DFT results

crystal	space group	case	method	remark	result
La3P2	R-3m	neutral La vacancy (3-fold site), 35-atom cell	vdW-DF2	-	average DOS within approximately ±0.4 eV of the Fermi level 0.942 states/eV per atom
CrRh₄CuGa₂ intermetallic	#123	Ge-on-Ga substitution (site 2 of 2), 1 out of 8	r²SCAN	-	average DOS within approximately ±0.4 eV of the Fermi level 0.488 states/eV per atom; total spin moment per cell 0.017 μB; largest local spin magnetic moment μ_spin 2.739 μB
MgYRh	Pnma	Ag substituting for Mg, 1 in 8	GGA-PBEsol	-	average DOS within approximately ±0.4 eV of the Fermi level 0.490 states/eV per atom
iron cobalt nickel sulfide (FeCoNi₄S₈)	#119	neutral S vacancy (next to 1 Co and 3 Ni), 28-atom simulation cell	r²SCAN	-	average DOS within approximately ±0.4 eV of the Fermi level 0.587 states/eV per atom
Ti8PbO9	R3m	close pair	HISS	-	average DOS within approximately ±0.4 eV of the Fermi level 0.203 states/eV per atom
La₂Ir₃PdAl₄ intermetallic	#115	neutral Al self-interstitial, 40-atom simulation cell	r²SCAN+SOC	-	average DOS within approximately ±0.4 eV of the Fermi level 0.571 states/eV per atom
MgHf₃Pd₁₂ intermetallic	#123	Co-on-Pd substitution (site 1 of 5), 1 out of 24	r²SCAN	doubtful	average DOS within approximately ±0.4 eV of the Fermi level 0.274 states/eV per atom
BaAu₄In₆ intermetallic	#187	Ag-on-In substitution (11-fold site), 1 out of 18	r²SCAN+rVV10+SOC	-	average DOS within approximately ±0.4 eV of the Fermi level 0.338 states/eV per atom
IrO2	Pa-3	F substituting for O, 12.5% F	LDA	-	average DOS within approximately ±0.4 eV of the Fermi level 0.579 states/eV per atom
Mg₃HfZr₁₂ intermetallic	#123	neutral Hf self-interstitial, 32-atom simulation cell	r²SCAN+rVV10	-	average DOS within approximately ±0.4 eV of the Fermi level 1.083 states/eV per atom
strontium silver copper silicide (SrAgCuSi₂)	#119	Zn-on-Si substitution, 1 out of 10	r²SCAN+rVV10+SOC	-	average DOS within approximately ±0.4 eV of the Fermi level 0.333 states/eV per atom
lanthanum scandium palladium antimonide (La₂ScPd₄Sb₃)	#115	Ag-on-Pd substitution (site 2 of 3), 12.5% Ag doping	GGA-PBEsol	-	average DOS within approximately ±0.4 eV of the Fermi level 0.497 states/eV per atom
gold indium antimonide (Au₄In₃Sb)	#139	-	HSEsol	doubtful	average DOS within approximately ±0.4 eV of the Fermi level 0.298 states/eV per atom
HfV3Ga2N2	P3m1	O substituting for N (next to 3 Hf and 3 V), 1 in 8	r²SCAN	-	average DOS within approximately ±0.4 eV of the Fermi level 0.674 states/eV per atom
Sn2CdS3	I4/mmm	-	OFR2	-	average DOS within approximately ±0.4 eV of the Fermi level 0.072 states/eV per atom
1T-VSe2	P-3m1	Nb substituting for V, 1 in 9	r²SCAN	-	average DOS within approximately ±0.4 eV of the Fermi level 0.500 states/eV per atom; degree of spin polarisation around EF 73.82 %; total spin moment per cell 9.535 μB; largest local spin magnetic moment μ_spin 1.398 μB
Zr₂AgAl intermetallic	#123	neutral Al vacancy, 32-atom simulation cell	r²SCAN	-	average DOS within approximately ±0.4 eV of the Fermi level 0.778 states/eV per atom
Ta2Ru	P-3m1	-	r²SCAN	-	average DOS within approximately ±0.4 eV of the Fermi level 0.427 states/eV per atom
GaB₄P₄Sb	#44	neutral B vacancy (site 2 of 4), 50-atom simulation cell	r²SCAN+SOC	-	average DOS within approximately ±0.4 eV of the Fermi level 0.072 states/eV per atom
Pd₉AgBi₂ intermetallic	#123	Co-on-Pd substitution (site 2 of 4), 1 out of 18	r²SCAN	doubtful	average DOS within approximately ±0.4 eV of the Fermi level 0.551 states/eV per atom
titanium vanadium indium carbide (TiVInC)	#164	neutral vanadium vacancy, 32-atom simulation cell	HSE	-	average DOS within approximately ±0.4 eV of the Fermi level 0.272 states/eV per atom; degree of spin polarisation around EF -0.07 %; total spin moment per cell 2.009 μB; largest local spin magnetic moment μ_spin 0.946 μB
Hf₅In intermetallic	#123	Sc-on-Hf substitution (site 3 of 3), 1 out of 20	optB88-vdW	-	average DOS within approximately ±0.4 eV of the Fermi level 1.089 states/eV per atom
Ni₅GeS₂	#139	Br-on-S substitution, 1 out of 8	LDA	-	average DOS within approximately ±0.4 eV of the Fermi level 0.635 states/eV per atom; largest local spin magnetic moment μ_spin 0.001 μB
MgLaCoAl₂ intermetallic	#123	neutral Al vacancy, 30-atom simulation cell	HSE12s	-	average DOS within approximately ±0.4 eV of the Fermi level 0.388 states/eV per atom